* Ba₂HfS₄(001) (I4/mmm) covered by LaSe(100) (Fm3̄m): r²SCAN+rVV10 with HSE06 band edges (remark: this method failed a lab check: a barrier's change between two metals on one substrate) φBn -0.67 eV, φBp 2.30 eV
* monolayer PtTe2 on Ni(111): r²SCAN+rVV10 Wad (unrelaxed) 1.632 J m⁻², interlayer spacing at the contact 2.287 Å, contact work function 5.081 eV, vacuum-level shift ΔE_vac upon sheet adsorption -0.361 eV
* film of crystalline Ir₃Pd on a-ZrO₂: r²SCAN (remark: a learned potential made the glass; this method failed its lab check) effective work function 4.948 eV
* Cu(001) deposited on Si₂N₂O(110) (sinoite type): r²SCAN+rVV10 (remark: this method failed its lab check) interfacial work of separation 1.71 J m⁻², work of adhesion (capped at twice the metal surface energy) 1.71 J m⁻², contact angle (CA) 99 °
* AlₓGa₁₋ₓP (x = 0.6875)/GaP, (001) orientation, at the in-plane lattice constant of Al₀.₆₈₇₅Ga₀.₃₁₂₅P: HSE06 with spin–orbit coupling conduction band step from Al₀.₆₈₇₅Ga₀.₃₁₂₅P to GaP 0.365 eV, valence band step from GaP to Al₀.₆₈₇₅Ga₀.₃₁₂₅P -0.430 eV, computed band gap Eg of Al₀.₆₈₇₅Ga₀.₃₁₂₅P 2.237 eV, computed band gap Eg of GaP 2.172 eV
* SrZrO₃(100) (Pm3̄m) covered by CrB(010) (Cmcm): r²SCAN+rVV10 with HSE06 band edges (remark: this method failed a lab check: a barrier's change between two metals on one substrate) φBn 2.12 eV, φBp 2.73 eV
* TiGe₂(010) (Fddd)/RuAl₂(111) (Fddd): r²SCAN+rVV10 (remark: this method failed a lab check: work of separation) interfacial work of separation 2.35 J m⁻²
* TiC(100) (Fm3̄m)/SiO₂(001) (P4₃2₁2): r²SCAN+rVV10 minimum interfacial distance 1.87 Å